When WSi2 (I4/mmm) is measured, the formation enthalpy is -91.8 kJ/mol.
Task: estimate the PBE result for hexagonal WSi2 [P6/mmm].
Answer: energy of formation 0.34 eV per atom

Task: estimate the PBE result for ScSi2NbO8 [I-4m2].
Answer: energy of formation -2.89 eV per atom

Q: What does r²SCAN give for HfZrSi2O8 [C2/m]?
A: The energy of formation is -3.14 eV per atom.

Task: estimate the PBE result for Au2Ga3AlP6 [Cm].
Answer: energy of formation -0.20 eV per atom

Task: estimate the LDA result for rhombohedral AgRu3Nb2 [R-3m].
Answer: energy of formation 0.28 eV per atom

Measurements on Li2SeO4 (R-3) find a formation enthalpy of -1127.7 kJ/mol (single crystal, 298.15 K, solution calorimetry).
Task: estimate the PBEsol result for Li2SeO4 [Cmcm].
Answer: energy of formation -1.48 eV per atom

Q: What does PBE+U give for orthorhombic CrTlRbF6 [Imma]?
A: The energy of formation is -2.74 eV per atom.

Q: What does PET-OMat-S (machine-learned potential) give for tetragonal Pb2Ru2Th [I4/mmm]?
A: The energy of formation is 0.21 eV per atom.

Task: estimate the LAK result for ZrMoCoSi2 [I-4m2] (remark: doubtful: it includes the strain energy of another functional's geometry).
Answer: energy of formation -0.37 eV per atom

Q: What does LAK give for rhombohedral GePbCSn [R3m] (remark: doubtful: it includes the strain energy of another functional's geometry)?
A: The energy of formation is 0.82 eV per atom.

Task: estimate the PET-MAD-S 1.6 (machine-learned potential) result for orthorhombic Ge4C [Imma].
Answer: energy of formation 0.65 eV per atom

Q: What does WC give for orthorhombic ordered AlP0.75As0.25 [Amm2]?
A: The energy of formation is -0.56 eV per atom.

Task: estimate the LDA result for tetragonal ordered Zr0.5Ti0.5N [P4/mmm].
Answer: energy of formation -2.10 eV per atom

Q: What does PET-OMAD-S+D3(BJ) (machine-learned potential) give for orthorhombic GaIn2Sb2As [Imm2]?
A: The energy of formation is -0.04 eV per atom.

Task: estimate the PBE result for orthorhombic ordered Mg0.5Zn0.5S0.5Se0.5 [Pmm2].
Answer: energy of formation -1.03 eV per atom

Q: What does r²SCAN give for Ge3S2Se [P-3m1]?
A: The energy of formation is -0.15 eV per atom.

Task: estimate the RPBE result for rhombohedral ordered LiTa0.5Nb0.5Se3 [R3] (remark: doubtful: it includes the strain energy of another functional's geometry).
Answer: energy of formation -0.77 eV per atom

Q: What does PBE give for hexagonal Cd3B2Si3C2 [P-6m2]?
A: The energy of formation is 0.74 eV per atom.

Q: What does TPSS give for Ca2N [R-3m] (remark: doubtful: it includes the strain energy of another functional's geometry)?
A: The energy of formation is -0.81 eV per atom.

Task: estimate the PBE result for tetragonal GeScSbSe4 [I-4m2] (remark: doubtful: it includes the strain energy of another functional's geometry).
Answer: energy of formation -0.65 eV per atom

Q: What does r²SCAN give for monoclinic In6Se7 [P21/m] (remark: doubtful: it includes the strain energy of another functional's geometry)?
A: The energy of formation is -0.63 eV per atom.

Task: estimate the PBE result for monoclinic MoNbS3 [P21/m].
Answer: energy of formation -0.94 eV per atom

Q: What does WC give for tetragonal ordered BaZr0.5Ti0.5O3 [P4/mmm] (remark: doubtful: it includes the strain energy of another functional's geometry)?
A: The energy of formation is -3.40 eV per atom.

Task: estimate the PBE+D3(BJ) result for monoclinic ordered Sn0.25Ge0.5Si0.25O2 [C2] (remark: doubtful: it includes the strain energy of another functional's geometry).
Answer: energy of formation -1.84 eV per atom

Task: estimate the MS2 result for monoclinic ordered SnS1.25Te0.25Se0.5 [Cm] (remark: doubtful: it includes the strain energy of another functional's geometry).
Answer: energy of formation -0.41 eV per atom

Q: What does PBEsol give for RbLaSi4 [Pmmm]?
A: The energy of formation is -0.24 eV per atom.

Q: What does LDA give for monoclinic SnHfO4 [Cm] (remark: doubtful: it includes the strain energy of another functional's geometry)?
A: The energy of formation is -2.91 eV per atom.

Q: What does LDA give for VMoTe4 [P-6m2] (remark: doubtful: it includes the strain energy of another functional's geometry)?
A: The energy of formation is -0.29 eV per atom.

Task: estimate the LDA result for trigonal Al5InN6 [P3m1] (remark: doubtful: it includes the strain energy of another functional's geometry).
Answer: energy of formation -1.38 eV per atom

In experiments on InS (Pnnm), the formation enthalpy is -140.6 kJ/mol (298 K).
Task: estimate the PBE+D3(BJ) result for InS [P-6m2].
Answer: energy of formation -0.59 eV per atom

Q: What does LDA give for orthorhombic ordered Ga0.5Al0.5N [Pmn21]?
A: The energy of formation is -1.30 eV per atom.

Q: What does LDA give for tetragonal MnSrSO2 [P4/mmm]?
A: The energy of formation is -1.86 eV per atom.